Calculated properties

* ZrIr3B4 in P63/m, r2SCAN structure: r²SCAN + Boltzmann transport with a constant mean free path (remark: not checked against measurements) transverse orbital magnetoresistance Δρ/ρ (averaged over three axes, with field times mean free path at 100 T nm) 0.81 %, transverse orbital magnetoresistance Δρ/ρ (averaged over three axes, with field times mean free path at 1000 T nm) 31 %, longitudinal orbital magnetoresistance Δρ/ρ (averaged over three axes, with field times mean free path at 100 T nm) 0.50 %, longitudinal orbital magnetoresistance Δρ/ρ (averaged over three axes, with field times mean free path at 1000 T nm) 19 %
* Zr2CuSi4 in Cmcm, DFT-r2SCAN optimised structure, c0 < a0 < b0: HSE06 + Boltzmann transport with a constant mean free path (remark: not checked against measurements) transverse orbital magnetoresistance Δρ/ρ (averaged over three axes, with field times mean free path at 100 T nm) 3.1 %, transverse orbital magnetoresistance Δρ/ρ (averaged over three axes, with field times mean free path at 1000 T nm) 80 %, longitudinal orbital magnetoresistance Δρ/ρ (averaged over three axes, with field times mean free path at 100 T nm) 1.3 %, longitudinal orbital magnetoresistance Δρ/ρ (averaged over three axes, with field times mean free path at 1000 T nm) 18 %
* hexagonal YPdAl in P-62m, at the r2SCAN equilibrium geometry: r²SCAN + Boltzmann transport with a constant mean free path (remark: not checked against measurements) transverse orbital magnetoresistance Δρ/ρ (averaged over three axes, with field times mean free path at 100 T nm) 2.7 %, transverse orbital magnetoresistance Δρ/ρ (averaged over three axes, with field times mean free path at 1000 T nm) 61 %, longitudinal orbital magnetoresistance Δρ/ρ (averaged over three axes, with field times mean free path at 100 T nm) 1.4 %, longitudinal orbital magnetoresistance Δρ/ρ (averaged over three axes, with field times mean free path at 1000 T nm) 27 %
* NbPt3 in P2_1/m, r²SCAN geometry, a < b < c setting: HSE06 + Boltzmann transport with a constant mean free path (remark: not checked against measurements) transverse orbital magnetoresistance Δρ/ρ (averaged over three axes, with field times mean free path at 100 T nm) 1.6 %, transverse orbital magnetoresistance Δρ/ρ (averaged over three axes, with field times mean free path at 1000 T nm) 50 %, longitudinal orbital magnetoresistance Δρ/ρ (averaged over three axes, with field times mean free path at 100 T nm) 0.65 %, longitudinal orbital magnetoresistance Δρ/ρ (averaged over three axes, with field times mean free path at 1000 T nm) 17 %
* La2Zn3Ge6 in Cmcm, DFT-r2SCAN optimised structure, c0 < a0 < b0: HSE06 + Boltzmann transport with a constant mean free path (remark: not checked against measurements) transverse orbital magnetoresistance Δρ/ρ (averaged over three axes, with field times mean free path at 100 T nm) 5.9 %, transverse orbital magnetoresistance Δρ/ρ (averaged over three axes, with field times mean free path at 1000 T nm) 130 %, longitudinal orbital magnetoresistance Δρ/ρ (averaged over three axes, with field times mean free path at 100 T nm) 2.2 %, longitudinal orbital magnetoresistance Δρ/ρ (averaged over three axes, with field times mean free path at 1000 T nm) 23 %
* bcc Hg, at the r2SCAN equilibrium geometry: LAK + Boltzmann transport with a constant mean free path (remark: not checked against measurements; the lattice has imaginary phonons at 295 K in one or more functionals) transverse orbital magnetoresistance Δρ/ρ (averaged over three axes, with field times mean free path at 100 T nm) 0.92 %, transverse orbital magnetoresistance Δρ/ρ (averaged over three axes, with field times mean free path at 1000 T nm) 45 %, longitudinal orbital magnetoresistance Δρ/ρ (averaged over three axes, with field times mean free path at 100 T nm) 0.44 %, longitudinal orbital magnetoresistance Δρ/ρ (averaged over three axes, with field times mean free path at 1000 T nm) 16 %
* YPt2 in Fd-3m, r2SCAN structure: r²SCAN + Boltzmann transport with a constant mean free path (remark: not checked against measurements) transverse orbital magnetoresistance Δρ/ρ (averaged over three axes, with field times mean free path at 100 T nm) 1.4 %, transverse orbital magnetoresistance Δρ/ρ (averaged over three axes, with field times mean free path at 1000 T nm) 53 %, longitudinal orbital magnetoresistance Δρ/ρ (averaged over three axes, with field times mean free path at 100 T nm) 0.43 %, longitudinal orbital magnetoresistance Δρ/ρ (averaged over three axes, with field times mean free path at 1000 T nm) 9.4 %
* cubic ZrH2, at the r2SCAN equilibrium geometry: PBEsol + Boltzmann transport with a constant mean free path (remark: not checked against measurements; the lattice has imaginary phonons at 295 K in one or more functionals) transverse orbital magnetoresistance Δρ/ρ (averaged over three axes, with field times mean free path at 100 T nm) 0.55 %, transverse orbital magnetoresistance Δρ/ρ (averaged over three axes, with field times mean free path at 1000 T nm) 29 %, longitudinal orbital magnetoresistance Δρ/ρ (averaged over three axes, with field times mean free path at 100 T nm) 0.37 %, longitudinal orbital magnetoresistance Δρ/ρ (averaged over three axes, with field times mean free path at 1000 T nm) 12 %
* Pd5HgSe in P4/mmm, at the r2SCAN equilibrium geometry: r²SCAN + SOC + Boltzmann transport with a constant mean free path (remark: not checked against measurements) transverse orbital magnetoresistance Δρ/ρ (averaged over three axes, with field times mean free path at 100 T nm) 2.3 %, transverse orbital magnetoresistance Δρ/ρ (averaged over three axes, with field times mean free path at 1000 T nm) 49 %, longitudinal orbital magnetoresistance Δρ/ρ (averaged over three axes, with field times mean free path at 100 T nm) 0.54 %, longitudinal orbital magnetoresistance Δρ/ρ (averaged over three axes, with field times mean free path at 1000 T nm) 16 %
* Ca3Au4 in R-3, at the r2SCAN equilibrium geometry: r²SCAN + SOC + Boltzmann transport with a constant mean free path (remark: not checked against measurements) transverse orbital magnetoresistance Δρ/ρ (averaged over three axes, with field times mean free path at 100 T nm) 3.5 %, transverse orbital magnetoresistance Δρ/ρ (averaged over three axes, with field times mean free path at 1000 T nm) 90 %, longitudinal orbital magnetoresistance Δρ/ρ (averaged over three axes, with field times mean free path at 100 T nm) 1.7 %, longitudinal orbital magnetoresistance Δρ/ρ (averaged over three axes, with field times mean free path at 1000 T nm) 33 %
* Heusler Ni2ZnGe, at the r2SCAN equilibrium geometry: HSE06 + Boltzmann transport with a constant mean free path (remark: not checked against measurements) transverse orbital magnetoresistance Δρ/ρ (averaged over three axes, with field times mean free path at 100 T nm) 0.47 %, transverse orbital magnetoresistance Δρ/ρ (averaged over three axes, with field times mean free path at 1000 T nm) 14 %, longitudinal orbital magnetoresistance Δρ/ρ (averaged over three axes, with field times mean free path at 100 T nm) 0.13 %, longitudinal orbital magnetoresistance Δρ/ρ (averaged over three axes, with field times mean free path at 1000 T nm) 5.7 %
* NiAs-type PdSb, at the r2SCAN equilibrium geometry: HSE06 + Boltzmann transport with a constant mean free path (remark: not checked against measurements) transverse orbital magnetoresistance Δρ/ρ (averaged over three axes, with field times mean free path at 100 T nm) 1.2 %, transverse orbital magnetoresistance Δρ/ρ (averaged over three axes, with field times mean free path at 1000 T nm) 30 %, longitudinal orbital magnetoresistance Δρ/ρ (averaged over three axes, with field times mean free path at 100 T nm) 0.69 %, longitudinal orbital magnetoresistance Δρ/ρ (averaged over three axes, with field times mean free path at 1000 T nm) 14 %
* YPtSn in Pnma, r2SCAN-relaxed structure, b < a < c: r²SCAN + Boltzmann transport with a constant mean free path (remark: not checked against measurements) transverse orbital magnetoresistance Δρ/ρ (averaged over three axes, with field times mean free path at 100 T nm) 2.4 %, transverse orbital magnetoresistance Δρ/ρ (averaged over three axes, with field times mean free path at 1000 T nm) 53 %, longitudinal orbital magnetoresistance Δρ/ρ (averaged over three axes, with field times mean free path at 100 T nm) 1.4 %, longitudinal orbital magnetoresistance Δρ/ρ (averaged over three axes, with field times mean free path at 1000 T nm) 27 %
* TiNiAs in Pnma, r2SCAN-relaxed structure, b < a < c: r²SCAN + Boltzmann transport with a constant mean free path (remark: not checked against measurements) transverse orbital magnetoresistance Δρ/ρ (averaged over three axes, with field times mean free path at 100 T nm) 2.6 %, transverse orbital magnetoresistance Δρ/ρ (averaged over three axes, with field times mean free path at 1000 T nm) 52 %, longitudinal orbital magnetoresistance Δρ/ρ (averaged over three axes, with field times mean free path at 100 T nm) 1.7 %, longitudinal orbital magnetoresistance Δρ/ρ (averaged over three axes, with field times mean free path at 1000 T nm) 32 %
* fluorite-type NbH2 in Fm-3m, at the r2SCAN equilibrium geometry: PBEsol + Boltzmann transport with a constant mean free path (remark: not checked against measurements) transverse orbital magnetoresistance Δρ/ρ (averaged over three axes, with field times mean free path at 100 T nm) 0.42 %, transverse orbital magnetoresistance Δρ/ρ (averaged over three axes, with field times mean free path at 1000 T nm) 14 %, longitudinal orbital magnetoresistance Δρ/ρ (averaged over three axes, with field times mean free path at 100 T nm) 0.10 %, longitudinal orbital magnetoresistance Δρ/ρ (averaged over three axes, with field times mean free path at 1000 T nm) 3.5 %
* BiPtSe in P2_13, at the r2SCAN equilibrium geometry: PBEsol + Boltzmann transport with a constant mean free path (remark: not checked against measurements) transverse orbital magnetoresistance Δρ/ρ (averaged over three axes, with field times mean free path at 100 T nm) 1.5 %, transverse orbital magnetoresistance Δρ/ρ (averaged over three axes, with field times mean free path at 1000 T nm) 49 %, longitudinal orbital magnetoresistance Δρ/ρ (averaged over three axes, with field times mean free path at 100 T nm) 0.67 %, longitudinal orbital magnetoresistance Δρ/ρ (averaged over three axes, with field times mean free path at 1000 T nm) 22 %
* Lu3Cu3Ga8 in Immm, r²SCAN geometry, a < b < c setting: LAK + Boltzmann transport with a constant mean free path (remark: not checked against measurements) transverse orbital magnetoresistance Δρ/ρ (averaged over three axes, with field times mean free path at 100 T nm) 3.7 %, transverse orbital magnetoresistance Δρ/ρ (averaged over three axes, with field times mean free path at 1000 T nm) 71 %, longitudinal orbital magnetoresistance Δρ/ρ (averaged over three axes, with field times mean free path at 100 T nm) 1.5 %, longitudinal orbital magnetoresistance Δρ/ρ (averaged over three axes, with field times mean free path at 1000 T nm) 23 %
* Ta in Im-3m, r2SCAN structure: PBEsol + Boltzmann transport with a constant mean free path (remark: not checked against measurements) transverse orbital magnetoresistance Δρ/ρ (averaged over three axes, with field times mean free path at 100 T nm) 0.16 %, transverse orbital magnetoresistance Δρ/ρ (averaged over three axes, with field times mean free path at 1000 T nm) 9.3 %, longitudinal orbital magnetoresistance Δρ/ρ (averaged over three axes, with field times mean free path at 100 T nm) 0.076 %, longitudinal orbital magnetoresistance Δρ/ρ (averaged over three axes, with field times mean free path at 1000 T nm) 2.8 %
* SrMgIn3 in I-4m2, at the r2SCAN equilibrium geometry: LAK + Boltzmann transport with a constant mean free path (remark: not checked against measurements) transverse orbital magnetoresistance Δρ/ρ (averaged over three axes, with field times mean free path at 100 T nm) 0.94 %, transverse orbital magnetoresistance Δρ/ρ (averaged over three axes, with field times mean free path at 1000 T nm) 31 %, longitudinal orbital magnetoresistance Δρ/ρ (averaged over three axes, with field times mean free path at 100 T nm) 0.32 %, longitudinal orbital magnetoresistance Δρ/ρ (averaged over three axes, with field times mean free path at 1000 T nm) 9.3 %
* Re3B in Cmcm, relaxed using the r2SCAN functional, a the shortest axis and b the longest: r²SCAN + SOC + Boltzmann transport with a constant mean free path (remark: not checked against measurements) transverse orbital magnetoresistance Δρ/ρ (averaged over three axes, with field times mean free path at 100 T nm) 1.6 %, transverse orbital magnetoresistance Δρ/ρ (averaged over three axes, with field times mean free path at 1000 T nm) 35 %, longitudinal orbital magnetoresistance Δρ/ρ (averaged over three axes, with field times mean free path at 100 T nm) 0.66 %, longitudinal orbital magnetoresistance Δρ/ρ (averaged over three axes, with field times mean free path at 1000 T nm) 14 %
* YCuP2 in P4/nmm, at the r2SCAN equilibrium geometry: r²SCAN + SOC + Boltzmann transport with a constant mean free path (remark: not checked against measurements) transverse orbital magnetoresistance Δρ/ρ (averaged over three axes, with field times mean free path at 100 T nm) 1.1 %, transverse orbital magnetoresistance Δρ/ρ (averaged over three axes, with field times mean free path at 1000 T nm) 40 %, longitudinal orbital magnetoresistance Δρ/ρ (averaged over three axes, with field times mean free path at 100 T nm) 0.12 %, longitudinal orbital magnetoresistance Δρ/ρ (averaged over three axes, with field times mean free path at 1000 T nm) 1.6 %
* LaAu in Pnma, structure optimized with r2SCAN, axes chosen so that a > c > b: HSE06 + Boltzmann transport with a constant mean free path (remark: not checked against measurements) transverse orbital magnetoresistance Δρ/ρ (averaged over three axes, with field times mean free path at 100 T nm) 5.0 %, transverse orbital magnetoresistance Δρ/ρ (averaged over three axes, with field times mean free path at 1000 T nm) 110 %, longitudinal orbital magnetoresistance Δρ/ρ (averaged over three axes, with field times mean free path at 100 T nm) 2.2 %, longitudinal orbital magnetoresistance Δρ/ρ (averaged over three axes, with field times mean free path at 1000 T nm) 27 %
* filled skutterudite LaRu4P12, at the r2SCAN equilibrium geometry: HSE06 + Boltzmann transport with a constant mean free path (remark: not checked against measurements) transverse orbital magnetoresistance Δρ/ρ (averaged over three axes, with field times mean free path at 100 T nm) 0.65 %, transverse orbital magnetoresistance Δρ/ρ (averaged over three axes, with field times mean free path at 1000 T nm) 23 %, longitudinal orbital magnetoresistance Δρ/ρ (averaged over three axes, with field times mean free path at 100 T nm) 0.47 %, longitudinal orbital magnetoresistance Δρ/ρ (averaged over three axes, with field times mean free path at 1000 T nm) 12 %
* PtBi2 in Pbca, r2SCAN structure, axes a < b < c: r²SCAN + Boltzmann transport with a constant mean free path (remark: not checked against measurements; without dispersion, so weakly bound layers or chains may lie too far apart) transverse orbital magnetoresistance Δρ/ρ (averaged over three axes, with field times mean free path at 100 T nm) 4.7 %, transverse orbital magnetoresistance Δρ/ρ (averaged over three axes, with field times mean free path at 1000 T nm) 120 %, longitudinal orbital magnetoresistance Δρ/ρ (averaged over three axes, with field times mean free path at 100 T nm) 2.0 %, longitudinal orbital magnetoresistance Δρ/ρ (averaged over three axes, with field times mean free path at 1000 T nm) 26 %